Calculated properties

isolated Nb adatom on Al(111) at an A step (square microfacet) | r2SCAN+rVV10 (remark: this method missed its lab check on metal adatoms; functionals disagree on its spin; one such structure, met by chance) | adsorption energy from the free atom, once it has entered or rearranged the surface -7.539 eV